1. m-hafnium(IV) oxide, defect pair of lanthanum incorporated on the hafnium sublattice and tantalum incorporated on the hafnium sublattice (La$_{Hf}$–Ta$_{Hf}$): HSE E$_b$ for (La$_{Hf}$-Ta$_{Hf}$)$^{+}$ from La$_{Hf}^{0}$ + Ta$_{Hf}^{+}$ (positive means attraction) 0.19 eV, E$_b$ for (La$_{Hf}$-Ta$_{Hf}$)$^{0}$ from La$_{Hf}^{-}$ + Ta$_{Hf}^{+}$ (positive means attraction) 0.34 eV, E$_b$ for (La$_{Hf}$-Ta$_{Hf}$)$^{-}$ from La$_{Hf}^{-}$ + Ta$_{Hf}^{0}$ (positive means attraction) 0.14 eV, E$_b$ for (La$_{Hf}$-Ta$_{Hf}$)$^{2-}$ from La$_{Hf}^{-}$ + Ta$_{Hf}^{-}$ (positive means attraction) -0.05 eV